Task: estimate the LDA result for Si substituting for Ga (next to 1 As and 3 P) in CuPt-ordered Ga2PAs (R3m) (25% Si).
Answer: calculated HOMO-LUMO gap 0.000 eV

Q: What does HSE06 give for Ni replacing Au (NiAu) in LaAuO<sub>2</sub> (#166) (25% Ni doping)?
A: The calculated HOMO-LUMO gap is 1.392 eV, the total magnetization of the cell is 1 μB and the largest local magnetic moment (spin contribution) is 0.978 μB.

Task: estimate the r2SCAN result for Cd5HgS3Te3 (P3m1).
Answer: calculated HOMO-LUMO gap 0.000 eV

Task: estimate the WC result for a neutral W vacancy (VW) in WMoTe<sub>4</sub> (#187) (simulation box of 24 atoms).
Answer: calculated HOMO-LUMO gap 0.000 eV